Computed values

Crystal & Case & Method & Remark & C_Q (e²qQ/h) of ¹⁷O [MHz] \\
\hline
low-density amorphous InGaZnO4 (4.75 g/cm³) & O atom (bonded to 1 Ga and 2 Zn; 3.82 Å from the defect) at interstitial H (charge -1; as a hydroxyl; nearest metals Ga at 2.3 Å, Zn at 2.4 Å, In at 2.6 Å, Zn at 2.9 Å and In at 3.0 Å) & HSE06 on r²SCAN geometries & such values missed their lab check; a learned potential made the glass; metals trap two of the electrons, and in HSE06 such forms are almost never as stable as charge +1 & 4.76 \\